Simulation summary

1. BF3 adsorbed on bare NiSi(010), in the setting Pnma, whose b is the shortest axis, coverage 0.89 per nm², intact: r2SCAN+rVV10 (remark: the thin slab distorts; the surface is metastable, as it has a lower form; at best metastable, as a reacted form is lower in r2SCAN+rVV10) shortest non-bonded adsorbate F to surface Ni distance 2.76 angstrom, largest change in d(B–F) from the free to the adsorbed molecule 0.011 angstrom